Simulation summary

Sr2BiSbV2O10 (P1) by HSE06 => mean bond length at the Sb site for 5-fold coordination 2.218 Å